Formula & System & Method & Spontaneous polarization (half the charge switched along c) [μC/cm²] \\
\hline
wurtzite-structure AlN with 16.7% of its cation sites occupied by Sc & (0001) epitaxial film, biaxial strain of +3%, alloy modelled by one Al$_{40}$Sc$_{8}$N$_{48}$ SQS, spatially uniform P reversal passing through hexagonal BN-like layers & DFT (r2SCAN) & 106.5 \\